| Compound | Case | Theory | Remark | Result |
|---|---|---|---|---|
| wurtzite AlN with Lu on 33.3% of the cation sites | (0001) film at +1% biaxial strain, one quasi-random Al32Lu16N48 cell, uniform polarization reversal through the layered hexagonal structure | r2SCAN | not checked against measurements | ΔEsw (switching barrier) 264.8 meV per formula unit; relative energy of the reversed state (initial state = 0, dopants not redistributed) 1.7 meV per formula unit; spontaneous polarization Ps (half the switched charge along c) 103.4 μC cm⁻² |
| Sc-doped wurtzite AlN with Sc on 16.7% of cation sites | (0001)-oriented film at +1% epitaxial strain, biaxial, one Al40Sc8N48 special quasirandom structure, uniform switching through the hexagonal layered (h-BN-type) phase | HSE06 on r2SCAN+rVV10 geometries | not checked against measurements | ΔEsw (switching barrier) 257.3 meV per formula unit |
| polar orthorhombic ZrO2 (space group 29) with cation-site Ca at 3.12% and compensating O vacancies on 1.56% of the O sublattice | (001) film, -3% biaxial strain, Zr31CaO63 SQS cell, homogeneous polarization switching with polar and spacer layers interchanged | LDA | not checked against measurements | ΔEsw (switching barrier) 41.4 meV per formula unit; relative energy of the reversed state (initial state = 0, dopants not redistributed) 27.2 meV per formula unit; spontaneous polarization Ps (half the switched charge along c) 58.4 μC cm⁻² |
| polar orthorhombic (Pca21) Hf0.5Zr0.5O2 with Ti on 6.25% of the cation sites | (001) film at -3% biaxial strain, one quasi-random Hf15Zr15Ti2O64 cell, uniform polarization reversal with oxygen crossing the cation planes, through Pbcm | HSE06 on r2SCAN+rVV10 geometries | not checked against measurements | ΔEsw (switching barrier) 115.3 meV per formula unit |
| w-Al0.67Sc0.33N:(Ti,C) with Ti substituting 2.08% of cations and C substituting 2.08% of anions | zero external stress, single Al31Sc16TiCN47 SQS cell, concerted ferroelectric switching via layered hexagonal geometry | r2SCAN | not checked against measurements | ΔEsw (switching barrier) 85.1 meV per formula unit; relative energy of the reversed state (initial state = 0, dopants not redistributed) 2.0 meV per formula unit; spontaneous polarization Ps (half the switched charge along c) 109.2 μC cm⁻² |
| orthorhombic Pca2_1 HfO2:Sc (6.25% of cation sites) with compensating vacancies on 1.56% and additional uncompensated vacancies on 1.56% of the O sites | 0 GPa, one Hf30Sc2O62 quasirandom supercell, spatially uniform +P to −P switching, cross-plane oxygen motion through Pbcm | r2SCAN+rVV10 | not checked against measurements | ΔEsw (switching barrier) 166.4 meV per formula unit; relative energy of the reversed state (initial state = 0, dopants not redistributed) 11.9 meV per formula unit; spontaneous polarization Ps (half the switched charge along c) 67.4 μC cm⁻² |
| wurtzite AlN with Zn on 8.33% of the cation sites and Si on 8.33% of the cation sites | (0001) film at +3% biaxial strain, one quasi-random Al40Zn4Si4N48 cell, uniform polarization reversal through the layered hexagonal structure | PBEsol | not checked against measurements | ΔEsw (switching barrier) 215.8 meV per formula unit; relative energy of the reversed state (initial state = 0, dopants not redistributed) 0.8 meV per formula unit; spontaneous polarization Ps (half the switched charge along c) 121.2 μC cm⁻² |
| wurtzite AlN with Sc on 29.2% of the cation sites | stress-free, one quasi-random Al34Sc14N48 cell, uniform polarization reversal through the layered hexagonal structure | r2SCAN | not checked against measurements | ΔEsw (switching barrier) 111.7 meV per formula unit; relative energy of the reversed state (initial state = 0, dopants not redistributed) 2.4 meV per formula unit |
| Hf0.5Zr0.5O2 in the polar orthorhombic Pca2_1 structure with Al replacing 3.12% and Y replacing 3.12% of the cations, charge-balanced by vacancies on 1.56% of the O sites | no applied stress, one quasirandom Hf15Zr15AlYO63 supercell, lowest-energy route found for polarity inversion of 32 f.u., path unconstrained | LDA | not checked against measurements | ΔEsw (switching barrier) 13.4 meV per formula unit |
| polar orthorhombic ZrO2 (space group 29) with cation-site Pb at 3.12% and compensating O vacancies on 1.56% of the O sublattice | 0 GPa, one Zr31PbO63 quasirandom supercell, spatially uniform +P to −P switching, cross-plane oxygen motion through Pbcm | PBEsol | not checked against measurements | ΔEsw (switching barrier) 128.5 meV per formula unit; relative energy of the reversed state (initial state = 0, dopants not redistributed) 0.0 meV per formula unit; spontaneous polarization Ps (half the switched charge along c) 64.6 μC cm⁻² |
| Pca2_1 HfO2:Si with 6.25% Si on the cation sublattice and 1.56% uncompensated O vacancies on the O sublattice | 0 GPa, one Hf30Si2O63 quasirandom supercell, spatially uniform +P to −P switching, cross-plane oxygen motion through Pbcm | HSE06 on r2SCAN+rVV10 geometries | not checked against measurements | ΔEsw (switching barrier) 212.7 meV per formula unit |
| polar orthorhombic ZrO2 (space group 29) with cation-site Sc at 6.25% and compensating O vacancies on 1.56% of the O sublattice | (001) thin film, -1% epitaxial strain, one Zr30Sc2O63 SQS supercell, lowest unconstrained path found for ferroelectric switching of 32 f.u. | LDA | not checked against measurements; the path passes a structure below both polar states | ΔEsw (switching barrier) 29.8 meV per formula unit |